PbCdPF in P4/nmm, neutral antisite lead on the phosphorus sublattice ($\mathrm{Pb_{P}}$), 32-atom host supercell
functional: HSEsol
calculated energy gap between occupied and unoccupied states: 0.000 eV
largest local magnetic moment (spin contribution): 0.174 μ_B

SnC in P6$_3$mc, neutral vacancy on the tin sublattice ($\mathrm{V_{Sn}}$) (site 2 of 2), 32-atom host supercell
functional: revPBE+D3(BJ)
calculated energy gap between occupied and unoccupied states: 0.000 eV

Bi2Sb4Se3Te6, Sn substituting for Sb (site 1 of 2) in a sheet, 12.5% Sn
functional: HSE06 hybrid DFT
calculated energy gap between occupied and unoccupied states: 0.000 eV

Ga$_3$NP$_2$ in P3m1, arsenic on the nitrogen site ($\mathrm{As_{N}}$), substitution level 1/4
functional: HSE06+D3(BJ)
calculated energy gap between occupied and unoccupied states: 0.151 eV

ordered In$_{0.4}$Ga$_{0.6}$As in Cm
functional: DFT (PBEsol)
calculated energy gap between occupied and unoccupied states: 0.000 eV

ordered NbAs$_{0.5}$P$_{0.5}$ in P1, hafnium on the niobium site ($\mathrm{Hf_{Nb}}$) (site 2 of 4), substitution level 1/12
functional: DFT-LDA
calculated energy gap between occupied and unoccupied states: 0.000 eV

antifluorite Mg$_2$Ge in Fm-3m, neutral germanium self-interstitial ($\mathrm{Ge_{i}}$), 24-atom host supercell
functional: DFT-LDA
calculated energy gap between occupied and unoccupied states: 0.000 eV

Li$_6$LaYBi$_4$ in P2/m, neutral lithium self-interstitial ($\mathrm{Li_{i}}$), 24-atom host supercell
functional: DFT-LDA
calculated energy gap between occupied and unoccupied states: 0.000 eV